Simulation summary

According to DFT (r2SCAN), MgRh5 [P-62m] (in the unit cell of MgCu5) has a mean nearest-neighbor separation of 2.586 Å and an avg. NN distance at the Rh site (12 neighbors) of 2.603 Å.
According to PET-MAD-S 1.6 (machine-learned potential), LuIn2GaN4 [P3m1] (remark: without LO-TO splitting) has a top zone-centre optical mode of 653 1/cm.
At the hybrid DFT (HSE06) level, RbSiH3 [P2_1/m] shows a calculated electronic band gap of 2.85 eV.
At the PBEsol0 level, ZnHfO3 [R-3] shows an elastic stiffness coefficient c44 of 33.25 GPa, a highest phonon frequency at q = 0 for the cell used in the calculation of 687.0 1/cm, a Poisson's ratio (Voigt–Reuss–Hill average) of 0.378, a longitudinal wave velocity of the polycrystalline aggregate of 5.364 km/s, an aggregate shear-wave velocity V_S of 2.378 km/s and a Debye temperature Θ_D from the average sound velocity of 356.2 K.
According to DFT (r2SCAN), LaAuGa2 [R-3m] has an a of 4.355 Å, a lattice parameter c of 16.22 Å, a D_calc of 8.886 g/cm^3 and a mean nearest-neighbor separation of 2.767 Å.
At the hybrid DFT (HSE06) level, Ti7NbC4 [R3m] shows a bulk modulus B of 159 GPa.
At the HSE06+D3(BJ) level, WMo3Se8 [P-6m2] shows a mean atomic volume of 18.9 A^3/atom.
According to hybrid DFT (HSE06), PdAuIn2 [P4/mmm] (at 5 GPa) has a lowest optical-branch frequency at the BZ center (negative for an imaginary mode) of 64.17 1/cm.